Simulation summary

* amorphous GaZnO_x (Ga/Zn = 1/2), Ga atom (bonded to 4 O at 1.79 to 1.88 Å), defect-free, quenched sample 3: r²SCAN (remark: such values missed their lab check; a learned potential made the glass; the sign means little, as η is near 1) ⁷¹Ga quadrupole coupling constant (C_Q) -14.3 MHz, quadrupolar asymmetry 0.96
* amorphous Ga-Zn oxide (Ga:Zn = 2:1), Ga atom (bonded to 4 O at 1.83 to 1.88 Å) (the lower in coupling of 2 such), defect-free, quenched sample 8: r²SCAN (remark: such values missed their lab check; a learned potential made the glass) ⁷¹Ga quadrupole coupling constant (C_Q) 9.6 MHz, quadrupolar asymmetry 0.75
* amorphous InGaZnO4 of low density (5.24 g/cm³), Ga atom (bonded to 4 O; 2.24 Å from the defect) at an O vacancy holding one H (charge -1; as H on metal; the missing O was bonded to 1 In, 1 Ga and 1 Zn; nearest metals Ga at 1.5 Å, Zn at 1.7 Å, In at 2.3 Å, Zn at 3.0 Å and Zn at 3.3 Å): r²SCAN (remark: such values missed their lab check; a learned potential made the glass; it may ionize in a larger cell; metals trap two of the electrons, and in HSE06 such forms are almost never as stable as charge +1) ⁷¹Ga quadrupole coupling constant (C_Q) 12.7 MHz, quadrupolar asymmetry 0.80
* amorphous GaZnO_x (Ga/Zn = 5/1), Ga atom (bonded to 4 O; 2.25 Å from the defect) at an O vacancy (charge +2; the missing O was bonded to 3 Ga; nearest metals Ga at 2.3 Å, Ga at 2.3 Å, Ga at 2.9 Å, Ga at 3.0 Å and Zn at 3.3 Å): LAK on r²SCAN geometries (remark: such values missed their lab check; a learned potential made the glass; includes a lasting rearrangement of the glass) ⁷¹Ga quadrupole coupling constant (C_Q) 35.3 MHz
* amorphous InGaO_x (In/Ga = 1/5), Ga atom (with a share of the trapped electrons; neighbours O at 1.86, 1.93 and 1.98 Å; nearest metal Ga at 2.44 Å; 1.39 Å from the defect) at an O vacancy with one H 3.0 Å away (charge -1; as H on metal; the missing O was bonded to 3 Ga; the metals nearest to the vacant site are Ga at 1.4 Å, Ga at 1.7 Å, Ga at 2.2 Å, Ga at 3.5 Å and Ga at 3.5 Å): LAK on r²SCAN geometries (remark: such values missed their lab check; a learned potential made the glass; metals trap two of the electrons, and in HSE06 such forms are almost never as stable as charge +1; includes a lasting rearrangement of the glass; the sign means little, as η is near 1) ⁷¹Ga quadrupole coupling constant (C_Q) -21.9 MHz, quadrupolar asymmetry 0.88
* amorphous-phase Ga$_{2}$O$_{3}$, Ga atom (bonded to 4 O; 3.27 Å from the defect) at an O vacancy (charge +2; the missing O was bonded to 3 Ga; nearest metals Ga at 1.6 Å, Ga at 2.5 Å, Ga at 2.7 Å, Ga at 3.2 Å and Ga at 3.3 Å): HSE06 on r²SCAN geometries (remark: such values missed their lab check; a learned potential made the glass) ⁷¹Ga quadrupole coupling constant (C_Q) -14.8 MHz
* amorphous In-Ga oxide (In:Ga = 1:1), Ga atom (bonded to 5 O at 1.86 to 2.12 Å), defect-free, quenched sample 5: r²SCAN (remark: such values missed their lab check; a learned potential made the glass) ⁷¹Ga quadrupole coupling constant (C_Q) -16.9 MHz, quadrupolar asymmetry 0.45
* amorphous InGaO_x (In/Ga = 2/1), Ga atom (bonded to 5 O; 3.47 Å from the defect) at an O vacancy holding one H (charge -1; as H on metal; the missing O was bonded to 3 In and 1 Ga; nearest metals In at 1.9 Å, Ga at 2.1 Å, In at 2.1 Å, In at 2.6 Å and In at 3.3 Å): LAK on r²SCAN geometries (remark: such values missed their lab check; a learned potential made the glass; the structure isn't a minimum in HSE06; it may ionize in a larger cell; metals trap two of the electrons, and in HSE06 such forms are almost never as stable as charge +1) ⁷¹Ga quadrupole coupling constant (C_Q) -14.4 MHz
* amorphous InGaZnO_x (In/Ga/Zn molar ratio 1/4/1), Ga atom (bonded to 4 O at 1.81 to 1.87 Å) (the highest in coupling of 3 such), defect-free, quenched sample 6: HSE06 on r²SCAN geometries (remark: such values missed their lab check; a learned potential made the glass) ⁷¹Ga quadrupole coupling constant (C_Q) -7.6 MHz
* amorphous InGaZnO_x (In/Ga/Zn molar ratio 3/2/1), Ga atom (bonded to 4 O; to 5 O without the defect; 2.20 Å from the defect) at an O vacancy holding one H (charge -1; as H on metal; the missing O was bonded to 1 In, 2 Ga and 1 Zn; nearest metals Ga at 1.8 Å, Ga at 2.2 Å, In at 2.5 Å, Ga at 3.0 Å and Zn at 3.2 Å): r²SCAN (remark: such values missed their lab check; a learned potential made the glass; it may ionize in a larger cell; metals trap two of the electrons, and in HSE06 such forms are almost never as stable as charge +1; includes a lasting rearrangement of the glass) ⁷¹Ga quadrupole coupling constant (C_Q) 24.9 MHz, quadrupolar asymmetry 0.68
* amorphous In-Ga oxide (In:Ga = 3:1), Ga atom (bonded to 6 O at 1.87 to 2.17 Å), defect-free, quenched sample 5: HSE06 on r²SCAN geometries (remark: such values missed their lab check; a learned potential made the glass) ⁷¹Ga quadrupole coupling constant (C_Q) 13.8 MHz
* amorphous InGaZnO_x (In/Ga/Zn molar ratio 10/1/1), Ga atom (bonded to 4 O and 1 H; to 4 O without the defect; 1.83 Å from the defect) at an O vacancy with one H 3.3 Å away (charge -1; as H on metal; the missing O was bonded to 2 Ga and 1 Zn; the metals nearest to the vacant site are Ga at 1.6 Å, In at 2.0 Å, Ga at 2.2 Å, Zn at 3.3 Å and In at 3.7 Å): LAK on r²SCAN geometries (remark: such values missed their lab check; a learned potential made the glass; it may ionize in a larger cell; metals trap two of the electrons, and in HSE06 such forms are almost never as stable as charge +1; includes a lasting rearrangement of the glass) ⁷¹Ga quadrupole coupling constant (C_Q) -6.2 MHz